Computed values

compound	symmetry	case	theory	remark	total spin moment ms of the cell [Bohr magnetons]	maximum site-projected spin moment [Bohr magnetons]
Ti4SnTe8	R-3m	neutral carbon in an interstitial position, 26-atom cell	DFT-r2SCAN	doubtful: the moment doesn't fit the electron count, so bands are partly filled on this k-mesh	0.666	0.474